First-principles data

formula & space group & theory & result \\
\hline
NaCrSeS & R3m & r2SCAN & rms displacement along one axis at 0 K (Na) 0.069 Å; rms displacement along one axis at 0 K (Cr) 0.042 Å; rms displacement along one axis at 0 K (Se) 0.040 Å; rms displacement along one axis at 0 K (S) 0.050 Å \\
TiW₇ & Im3̄m & r2SCAN & rms displacement along one axis at 0 K (Ti) 0.036 Å; rms displacement along one axis at 0 K (W) 0.025 Å \\
BaPd₅ & P6/mmm & r2SCAN & rms displacement along one axis at 0 K (Ba) 0.040 Å; rms displacement along one axis at 0 K (Pd) 0.040 Å \\
praseodymium scandium borate & C2/c & r2SCAN & rms displacement along one axis at 0 K (Pr) 0.036 Å; rms displacement along one axis at 0 K (Sc) 0.041 Å; rms displacement along one axis at 0 K (B) 0.052 Å; rms displacement along one axis at 0 K (O) 0.058 Å \\
ZrTaC₂ & R3̄m & r2SCAN & rms displacement along one axis at 0 K (Zr) 0.031 Å; rms displacement along one axis at 0 K (Ta) 0.027 Å; rms displacement along one axis at 0 K (C) 0.050 Å \\
AgAuAl2O4 & P-6m2 & r2SCAN & rms displacement along one axis at 0 K (Ag) 0.037 Å; rms displacement along one axis at 0 K (Au) 0.029 Å; rms displacement along one axis at 0 K (Al) 0.042 Å; rms displacement along one axis at 0 K (O) 0.049 Å \\
Ba₂Y(CO₃)₂F₃ & Pbcn & r2SCAN & rms displacement along one axis at 0 K (Ba) 0.037 Å; rms displacement along one axis at 0 K (Y) 0.036 Å; rms displacement along one axis at 0 K (C) 0.052 Å; rms displacement along one axis at 0 K (O) 0.063 Å; rms displacement along one axis at 0 K (F) 0.064 Å \\
Tm6ReO12 & R-3 & r2SCAN & rms displacement along one axis at 0 K (Tm) 0.030 Å; rms displacement along one axis at 0 K (Re) 0.026 Å; rms displacement along one axis at 0 K (O) 0.055 Å \\